DFT results

PBEsol+D3(BJ) predicts that a (1 1 0)-oriented LaUAs2 surface (No. 123) (film thickness 8.8 Å) (remark: doubtful: it includes the strain energy of another functional's geometry) has a surface energy of 1.29 J/m².
HSEsol gives a (0 0 1)-oriented RbBeF3 surface (No. 19) (film thickness 12.5 Å) (remark: doubtful: it includes the strain energy of another functional's geometry) a surface energy of 0.15 J/m².